DFT results

When a C atom (in a molecule with no bond to the surface; bonded to H, 2 C and Hf; one of 5 alike) of intact adsorbed HfCp(NMe2)3 on SiO2(101) (α-cristobalite, single SiOH: 4.9 nm⁻²) (0.61 nm⁻² coverage) is calculated with r2SCAN on r2SCAN+rVV10 geometries, the atoms-in-molecules (AIM) charge on C in the ground state is -0.14 e, the Bader charge on core-ionised C, counting the hole's positive charge is -1.30 e, the adsorbate Bader electron gain in the core-hole state (overstates charge transfer) is 0.06 and the spread of the C 1s initial-state shifts across like atoms (highest minus lowest) is 0.17 eV.
We ran r2SCAN on r2SCAN+rVV10 geometries on a C atom (bonded to H and 2 C; one of 4 alike) of intact adsorbed benzotriazole on clean α-Al2O3(0001) slab (0.73 nm⁻² coverage) (remark: less sure, as electrons probably drifted into a level that the hole pulls down) and found that its Bader charge on core-ionised C, counting the hole's positive charge is -1.23 e and its adsorbate Bader electron gain in the core-hole state (overstates charge transfer) is 0.11.
We ran r2SCAN on r2SCAN+rVV10 geometries on a C atom (in C12H11Mo; bonded to H and 2 C, and to Mo of the surface) of reacted Mo(C6H6)2 (split into C12H11Mo (on Mo) and H (on Mo)) on bare Mo(110) (coverage 0.89 per nm²) (remark: other products may be lower) and found that its atoms-in-molecules (AIM) charge on C in the ground state is -0.24 e, its Bader charge on core-ionised C, counting the hole's positive charge is -1.24 e and its adsorbate Bader electron gain in the core-hole state (overstates charge transfer) is 0.90.
When a C atom (bonded to H, 2 C and Ru; C-C 1.42 to 1.51 Å, C-Ru 2.21 Å; one of 3 alike) of intact adsorbed (benzene)(1,3-cyclohexadiene)ruthenium on (2×2)-O/Ru(0001) (0.25 ML, hcp hollow) (0.99 nm⁻² coverage) is calculated with r2SCAN on r2SCAN+rVV10 geometries (remark: the hole is probably overscreened in this small cell), the Bader charge on core-ionised C, counting the hole's positive charge is -1.13 e and the adsorbate Bader electron gain in the core-hole state (overstates charge transfer) is 0.44.
We ran DFT (r2SCAN) on C on O's site next to Sn on Hf's site in monoclinic HfO2 (space group P21/c) (charge -2, on the O site with 4 Hf at 2.14 to 2.25 Å, atom: C with 1 Sn at 2.05 Å, 3 Hf at 2.16 to 2.18 Å and 1 O at 2.62 Å, part of the defect) and found that its QTAIM atomic charge of C in the ground state is -1.71 e.
We ran r2SCAN on r2SCAN+rVV10 geometries on a C atom (bonded to H and 2 C, and to Ir of the surface; C-C 1.49 to 1.51 Å, C-surface Ir 2.08 Å; one of 2 alike) of intact adsorbed CoCp2 on bare Ir(111) surface (0.98 nm⁻² coverage) (remark: partly dissociated, with a bond stretched by over 18%) and found that its atoms-in-molecules (AIM) charge on C in the ground state is -0.07 e, its Bader charge on core-ionised C, counting the hole's positive charge is -1.04 e, its adsorbate Bader electron gain in the core-hole state (overstates charge transfer) is 0.93 and its spread of the C 1s initial-state shifts across like atoms (highest minus lowest) is 0.19 eV.